First-principles data

Formula  System  Theory  Remark  Core-level Ca 2p binding-energy shift (relative to the perfect crystal) [eV]  Initial-state part of the Ca 2p shift (relative to the perfect crystal) [eV]  Final-state (screening) part of the Ca 2p shift (relative to the perfect crystal) [eV]
cubic calcium fluoride  F interstitial (F_i), charge -1, atom: Ca with 9 F at 2.34 to 2.59 Å, 2.6 Å from the defect  r2SCAN ΔSCF  such values missed their lab check, which had only other elements  -0.44  -0.39  -0.05